Computed values

Within HSE06, a (100)-oriented surface of Sc4Bi2O (I4/mmm, #139) (8.6 Å film) is found to have a work function φ of 3.44 eV.

A (10-10)-oriented surface of Fe6Co5Ni (P-3m1, #164) (6.9 Å film) was studied in PBEsol, where its work function φ equals 4.36 eV.

Within r²SCAN, a (100)-oriented surface of V5Ga3 (I-4m2, #119) (9.1 Å film) is found to have a work function φ of 4.50 eV.

Within LDA, the (010) surface of Sc2Ru3Al (Cmmm) (19.7 Å film) is found to have a work function φ of 4.01 eV.

Within TASK, a (001)-oriented surface of TiTaSn (I4/mmm, #139) (14.6 Å film) is found to have a work function φ of 3.62 eV.

Within PBEsol, a (001)-oriented surface of Fe (Fm-3m, #225) (10.2 Å film) is found to have a work function φ of 4.91 eV. In the lab, Fe (Im-3m) shows a work function of 4.4 eV ((001) face, approximate value).

A (001)-oriented surface of Cu2In (Cmcm, #63) (4.3 Å film) was studied in PBEsol, where its work function φ equals 4.49 eV.

A (110)-oriented surface of MgRuNiGa (F-43m, #216) (4.2 Å film) was studied in r2SCAN+rVV10, where its work function φ equals 3.87 eV.

A (100)-oriented surface of ordered Hf0.8Ti0.2N (I4/m, #87) (3.5 Å film) was studied in HSE06, where its work function φ equals 2.54 eV.

The (110) surface of MgHfIr2 (P4/mmm) (6.8 Å film) was studied in LDA, where its work function φ equals 4.49 eV.

A (110)-oriented surface of Y5PdIn4 (P4/mmm, #123) (5.0 Å film) was studied in r²SCAN, where its work function φ equals 3.24 eV.

The (110) surface of YScCu (I4mm) (14.1 Å film) was studied in SOGGA, where its work function φ equals 3.06 eV.

Within HSE06, a slab model of the (001) surface of MgTaGe (about 14 Å thick (on the ordered crystal's own axes), with In for the outermost Mg) is found to have a work function φ of 4.44 eV.

A (100)-oriented surface of SrMnNiGe2 (I-4m2, #119) (6.2 Å film) was studied in r²SCAN (remark: doubtful), where its work function φ equals 3.55 eV.

Within r2SCAN+rVV10, a (001)-oriented surface of TaNi4P2 (P42/mnm, #136) (8.7 Å film) is found to have a work function φ of 4.82 eV.

Within HSE06, a (001)-oriented surface of MoCoGe (Pnma, #62) (13.9 Å film) is found to have a work function φ of 4.44 eV.